loss of one H atom from adsorbed Si2H6 to the Ru(0001) surface, leaving SiH3SiH2* and H*, at an oxygen precoverage of 11.8 atoms per nm², 1.02 nm² surface supercell
functional: rev-vdW-DF2
remark: this method missed its lab check on clean surfaces' barriers; it may split as it lands
activation barrier from the adsorbed reactant: 0.06 eV

scission of surface-bound Al(CH3)2Cl into surface-bound Al(CH3)Cl and CH3 on Mo(321)
functional: optB88-vdW//rev-vdW-DF2
remark: the same calculation in rev-vdW-DF2 missed its lab check; a lower path, on which other bonds change too, may exist; it probably has a faster way to split; further bonds break past the saddle
activation barrier from the adsorbed reactant: 0.33 eV
energy of the transition state relative to the gas-phase reactant: -2.31 eV

BHCl* → BCl* + H* on Rh(211)
functional: rev-vdW-DF2
remark: this method missed its lab check
activation barrier from the adsorbed reactant: 0.03 eV

the reaction AlH(CH3)Br* → AlHBr* + CH3* on Al-terminated Al3Ti(110)
functional: optB88-vdW//rev-vdW-DF2
remark: the same calculation in rev-vdW-DF2 missed its lab check; the saddle is mainly another motion than the bond's breaking
activation barrier from the adsorbed reactant: 0.52 eV
energy of the transition state relative to the gas-phase reactant: -1.29 eV

reaction (Cp)* → cyclo[CCHCHCHCH]* + H* on Si-terminated MnP-type RhSi(011) (axes b < a < c)
functional: optB88-vdW//rev-vdW-DF2
remark: the same calculation in rev-vdW-DF2 missed its lab check; the barrier may be too low, as DFT didn't follow the whole path
activation barrier from the adsorbed reactant: 1.27 eV

the reaction CH3CHC* → CH2CHC* + H* on Ir(111)
functional: RPBE//rev-vdW-DF2
activation barrier from the adsorbed reactant: 0.97 eV

the reaction Mo(NH)(CO)3* → MoN(CO)3* + H* on Mo/N-terminated β-Mo2N(001)
functional: rev-vdW-DF2
remark: this method missed its lab check
activation barrier from the adsorbed reactant: 1.42 eV

surface reaction MoOCl2_ads → MoCl2_ads + O_ads on tetragonal MoSi2(110) terminated by both Mo and Si atoms
functional: rev-vdW-DF2
remark: this method missed its lab check
activation barrier from the adsorbed reactant: 0.79 eV

surface reaction Si3H8(ads) → SiH3SiHSiH3(ads) + H(ads) on Ni/Si-terminated NiSi(111) with 2.6 Si adatoms per nm², 1.16 nm² surface supercell
functional: r2SCAN+rVV10//rev-vdW-DF2
remark: the same calculation in rev-vdW-DF2 missed its lab check on clean surfaces' barriers
activation barrier from the adsorbed reactant: 0.19 eV
reverse activation barrier from the separately adsorbed products: 1.20 eV
energy of the transition state relative to the gas-phase reactant: -0.30 eV

reaction AlCpCl2* → AlCl2* + (Cp)* on Al/Co-terminated CoAl(110)
functional: r2SCAN+rVV10//rev-vdW-DF2
remark: the same calculation in rev-vdW-DF2 missed its lab check; the energy of spin polarization is rev-vdW-DF2's; the slab's lower magnetic state isn't used
activation barrier from the adsorbed reactant: 0.75 eV
energy of the transition state relative to the gas-phase reactant: -2.89 eV

Al(N(CH3)2)Cl* → Al(N(CH3)2)* + Cl* on the Al-terminated γ-TiAl(110) surface
functional: r2SCAN+rVV10//rev-vdW-DF2
remark: the same calculation in rev-vdW-DF2 missed its lab check; the slab's lower magnetic state isn't used
activation barrier from the adsorbed reactant: 0.94 eV

CH2CHCH2* → CH2CCH2* + H* step on the Ni-terminated δ-Ni2Si(100) slab (axes b < a < c)
functional: optB88-vdW//rev-vdW-DF2
remark: the same calculation in rev-vdW-DF2 missed its lab check
activation barrier from the adsorbed reactant: 1.36 eV